DFT results

| Formula | Space group | Functional | Lowest optical phonon at the zone centre (negative if imaginary) [cm⁻¹] |
|---|---|---|---|
| WMoRu6 | P-6m2 | PBEsol | 112.0 |